DFT results

When N-site Sb (SbN) in aluminum nitride (charge +2, spin 1, about Cs symmetry, nucleus: Sb with 4 Al at 2.44 to 2.56 Å, part of the defect and with the most spin) is calculated with r2SCAN on HSE06 geometries, the ¹²¹Sb NQCC is 787 MHz and the spin density integrated over the atom's Voronoi cell is 0.851 electrons.